Ni5GeSb (space group P4/mmm) / r²SCAN / interband part of Im ε(ω) at a photon energy of 3 eV: 9.5 / interband part of Im ε(ω) at a photon energy of 5 eV: 8.3
TaCr2B6 (space group P6/mmm) / r²SCAN / interband part of Im ε(ω) at a photon energy of 3 eV: 14 / interband part of Im ε(ω) at a photon energy of 5 eV: 10
YbAu3 (space group Pmmn) / r²SCAN / interband part of Im ε(ω) at a photon energy of 0.5 eV: 108 / interband part of Im ε(ω) at a photon energy of 0.75 eV: 59 / interband part of Im ε(ω) at a photon energy of 1 eV: 39 / interband part of Im ε(ω) at a photon energy of 1.25 eV: 25 / interband part of Im ε(ω) at a photon energy of 1.5 eV: 19 / interband part of Im ε(ω) at a photon energy of 2 eV: 13
Y4PdSe2S (space group P2/m) / r²SCAN / interband part of Im ε(ω) at a photon energy of 3 eV: 5.2 / interband part of Im ε(ω) at a photon energy of 5 eV: 6.9